Computed values

## CsLuTi2O6 (space group Amm2, orthorhombic), pressurized to 1.5 GPa
AM05 results
hole mass (harmonic mean over directions): 1.512 m_e

## CaCu5-type NdPt5, ε_[0001] = +1%, uniaxial
GGA-PBE results
calculated band gap: 0.00 eV

## MoNbWC3 (space group P3m1, trigonal)
MACE-MPA-0 (machine-learned potential) results
lowest optical phonon at the zone centre (negative if imaginary): -74.79 cm⁻¹

## TiPtAl2 (space group Pmn21, orthorhombic)
PET-OMat-S (machine-learned potential) results
lowest optical phonon at the zone centre (negative if imaginary): 67.64 cm⁻¹